Computed values

monoclinic ZnMo$_{2}$O$_{4}$ [C2/c, No. 15] / r2SCAN+U / ⟨γ⟩_Wulff: 1.19 J/m² / area fraction of the dominant facet family in the Wulff shape: 43 % / flatness of the minimum-surface-energy crystal shape: 1.51 / Wulff shape elongation: 1.05 / equilibrium morphology sphericity: 0.86 / E$_{f}$ of a 5 nm nanoparticle: -1.665 eV atom⁻¹